compound & symmetry & system & functional & remark & result & observed \\
\hline
(11-20)-oriented Hf₆CN₂ surface & P-31m & slab thickness = 5.6 Å & HISS & - & mean density of states in a window of roughly ±0.2 eV centred on E_F 0.809 states/eV per atom & - \\
Rb2RuCl5Br & I4mm & (100) surface, 10.6 Å film & PBEsol & - & E_surf 0.11 J/m2 & - \\
Cu₂InSn & Pmmn & - & PBEsol & - & Debye temperature (elastic) 258.8 K & - \\
BaH5O3Br & P4/nmm & Cl substituting for O (1-fold site), 1 in 12 & r²SCAN+D3(BJ) & - & average distance from the dopant site to its nearest neighbor 2.173 Å; volumetric strain based on volume per atom 16.41 % & - \\
(110)-oriented TiVMoCo surface & F-43m & slab thickness = 6.3 Å & HISS & doubtful: it includes the strain energy of another functional's geometry & E_surf 3.14 J/m2 & - \\
MgRuNiGa & F-43m & neutral missing Ni atom (v_Ni), 32-atom supercell, elemental reference states & r2SCAN & doubtful & defect formation energy 1.17 eV & - \\
K2CdO2 & Pbcn & Sr substituting for K, 1 in 16 & r²SCAN+SOC & - & ΔE_sub -1.23 eV & - \\
(010)-oriented Hg₂Zn₂STe₃ surface & Cm & slab thickness = 4.3 Å & PBEsol & - & E_surf 0.17 J/m2 & - \\
(11-20)-oriented RbLi₂BiCl₆ surface & R-3 & slab thickness = 9.9 Å & BLYP+D3(BJ) & doubtful: the cell's symmetry or starting geometry may have kept it from a lower structure & valence band maximum below the vacuum level 6.60 eV & - \\
(10-11)-oriented Ca₄Pt₂Pd surface & R-3m & slab thickness = 8.3 Å & PBEsol & - & E_surf 0.93 J/m2 & - \\
Sr₂Pd₂Bi₃ & - & thin film exposing the (100) face, slab thickness of about 11 Å, indexed in the ordered cell, Bi atoms nearest the surface replaced with As & PBEsol & - & average nearest-neighbor distance ⟨d_NN⟩ 2.791 Å; vertical height h between the lowest and highest atoms 8.032 Å; nearest-neighbour separation between a substitutional atom and the host film 2.465 Å & - \\
SrCa₄S₅ & C2/m & - & r²SCAN+D3(BJ) & - & average volume per atom 23.6 Å³ per atom & - \\
(10-10)-oriented CdZn₂S₃ surface & P31m & slab thickness = 17.5 Å & SG4 & - & electron affinity χ 3.88 eV & - \\
Cs₄Sn₂Br₃ClI₄ & C2/m & - & HSE06 & - & mean Cl–neighbor distance (2 nearest neighbors) 2.801 Å; mean Br–neighbor distance (2 nearest neighbors) 2.934 Å & - \\
Ta₂O₅ & Pmmn & In atom occupying a Ta lattice site (In_Ta), 25% In doping & HSE06 & doubtful: the moment doesn't fit the electron count, so bands are partly filled on this k-mesh & computed widest DOS gap near the Fermi level E_F 1.599 eV; computed HOMO-LUMO gap 0.000 eV; M_tot per cell 1.875 μB; max. atomic spin moment m_s 0.751 μB & undoped Ta2O5 (phase not stated): band gap = 4.0 eV \\
Y₂ScGe₂ & P4/mbm & - & PBEsol & - & mean density of states in a window of roughly ±0.2 eV centred on E_F 0.769 states/eV per atom & - \\
(110)-oriented PtAu₄Ag surface & Cmc2₁ & slab thickness = 8.4 Å & r2SCAN & - & average nearest-neighbor distance ⟨d_NN⟩ 2.737 Å; distance between the top and bottom atomic planes of the slab 7.350 Å; minimum interatomic distance 2.612 Å & - \\
Sr2P2O7 & C2/m & (110) surface, 5.7 Å film & r2SCAN & - & computed minimum direct band gap 4.524 eV & - \\
(10-10)-oriented Au₅Ag surface & P-62m & slab thickness = 8.6 Å & PBEsol & - & mean density of states in a window of roughly ±0.2 eV centred on E_F 0.286 states/eV per atom & - \\
CoCuInBi & Pmn21 & - & HSE06 & - & ΔH_f 0.30 eV per atom & - \\
Ta2Sn & I4/mmm & Pb substituting for Ta, 1 in 18 & r2SCAN & - & ΔE_sub 2.68 eV & - \\
Pd₂Si & P31m & Co atom occupying a Pd lattice site (Co_Pd) (4-fold site), substituted fraction x = 1/18 & HSE06 & - & ΔE_sub 1.60 eV & - \\
(11-20)-oriented BaSrPtSi surface & R3m & slab thickness = 8.5 Å & PET-MAD-S 1.6 (machine-learned potential) & - & E_surf 0.62 J/m2 & - \\
ZnHfN2 & P3m1 & Ge substituting for N (6-fold site), 1 in 18 & PBEsol & - & ΔE_sub 4.29 eV & - \\